Calculated properties

DFT-PBEsol gives monoclinic CrWB8 in C2/m (biaxial ε∥ = +2.4%, (010) plane) a d_max from B to its first coordination shell of 2.329 Å and a perpendicular strain ε⊥ along the (010) normal of -1.014 %.